Er3Ni2O14Sb3 [C2] by r2SCAN+U -> atomic volume 11.9 Å^3/atom
IrGe2 [Fm-3m] by rev-vdW-DF2 -> atomic volume 17.6 Å^3/atom
K2NaTaSe2S2 [Fmm2] by r2SCAN+rVV10 -> atomic volume 27.7 Å^3/atom
BPt2Sc [P6222] by r2SCAN meta-GGA -> atomic volume 15.1 Å^3/atom